First-principles data

| Compound | Space group | System | Functional | Result |
|---|---|---|---|---|
| LaAu3As2 | P-1 | (100) surface, 8.4 Å film | DFT (PBEsol) | mean distance to the nearest neighbour 2.575 Å; distance between the film's outermost nuclei 7.488 Å; shortest distance between two atoms 2.456 Å |
| TiV3Mo4Pd4 | I4mm | - | SevenNet-0 (machine-learned potential) | shear modulus (Hill average) 42.89 GPa; Young's modulus (Hill average) 118.7 GPa; highest zone-centre vibration of the computed cell 236.1 cm⁻¹; energy of mixing from VMoPd and TiMoPd in the P4/nmm structure -1.512 meV/atom; Poisson's ratio (Hill average) 0.384; longitudinal speed of sound in a polycrystal 4.931 km/s |